First-principles data

compound  space group  system  theory  result
CoPtO2  R-3m  -  PBE  density of states within about 0.2 eV of the Fermi level 1.074 states/eV per atom; mean Fermi velocity 2.143 10⁵ m/s
Ni2PAsSe6  Cm  (001) biaxial strain, ε = -3.6%  rev-vdW-DF2  density of states within about 0.2 eV of the Fermi level 0.692 states/eV per atom; energy relative to the unstrained cell 26.02 meV/atom; mean in-plane stress, positive in tension -5.779 GPa
MnP-type PtGe  Pnma  ε_biax = +1% in the (001) plane, all other strains zero  PBE  density of states within about 0.2 eV of the Fermi level 0.280 states/eV per atom; energy relative to the unstrained cell 3.422 meV/atom; mean in-plane stress, positive in tension 3.058 GPa
face-centered cubic Ti  -  -  WC  density of states within about 0.2 eV of the Fermi level 1.651 states/eV per atom; mean Fermi velocity 3.562 10⁵ m/s; energy relative to the hcp structure 55.98 meV/atom